At the DFT-r2SCAN level, polar o-HfO₂ co-doped on the cation sublattice with Ba (3.12%) and Mo (3.12%) (stress-free, one quasi-random Hf30BaMoO64 cell, single domain, axis 1 the long one and 3 along the polarization as counted from fluorite) (remark: not checked against measurements; functionals disagree widely) shows a piezoelectric constant d33,f of a clamped film (along c) of -4.75 pm/V.
According to DFT (LDA), polar orthorhombic (Pca21) ZrO2 with Sn on 6.25% of the cation sites ((001) film at 0% biaxial strain, one quasi-random Zr30Sn2O64 cell, single domain, axis 1 the long one and 3 along the polarization as counted from fluorite) (remark: not checked against measurements) has a piezoelectric constant d33,f of a clamped film (along its normal) of -5.40 pm/V.
According to DFT-PBEsol, polar o-HfO₂ co-doped on the cation sublattice with Al (6.25%) and Mo (3.12%) (stress-free, one quasi-random Hf29Al2MoO64 cell, single domain, axis 1 the long one and 3 along the polarization as counted from fluorite) (remark: not checked against measurements) has a piezoelectric constant d33,f of a clamped film (along c) of -4.65 pm/V.
At the DFT (LDA) level, polar o-HfO₂ co-doped on the cation sublattice with Sr (6.25%) and Mo (6.25%) (stress-free, one quasi-random Hf28Sr2Mo2O64 cell, single domain, axis 1 the long one and 3 along the polarization as counted from fluorite) (remark: not checked against measurements) shows a piezoelectric constant d33,f of a clamped film (along c) of -4.81 pm/V.
According to r2SCAN+rVV10, polar orthorhombic (Pca21) HfO2 with Sn on 6.25% of the cation sites ((001) film at 0% biaxial strain, one quasi-random Hf30Sn2O64 cell, single domain, axis 1 the long one and 3 along the polarization as counted from fluorite) (remark: not checked against measurements) has a piezoelectric constant d33,f of a clamped film (along its normal) of -4.03 pm/V.
At the DFT-PBEsol level, Ca-substituted polar orthorhombic ZrO₂ with Ca on 6.25% of cation sites and 3.12% of the O sites vacant to compensate it ((001) film at +2% biaxial strain, one quasi-random Zr30Ca2O62 cell, single domain, axis 1 the long one and 3 along the polarization as counted from fluorite) (remark: not checked against measurements; the polar phase is strongly distorted; functionals disagree widely) shows a piezoelectric constant d33,f of a clamped film (along its normal) of -4.37 pm/V.
According to DFT-PBEsol, Sc-substituted polar orthorhombic ZrO₂ with Sc on 12.5% of cation sites and 3.12% of the O sites vacant to compensate it ((001) film at 0% biaxial strain, one quasi-random Zr28Sc4O62 cell, single domain, axis 1 the long one and 3 along the polarization as counted from fluorite) (remark: not checked against measurements; functionals disagree widely) has a piezoelectric constant d33,f of a clamped film (along its normal) of -0.99 pm/V.